Calculated properties

With VASP (PBEsol with hybrid band edges), we obtain for GaSb, doped with 10^19.4 cm⁻³ Zn, grown at 700 °C with anion share 0.65 (remark: in holes, at the solubility limit) a doping limit in cm⁻³ (log10) of 20.38.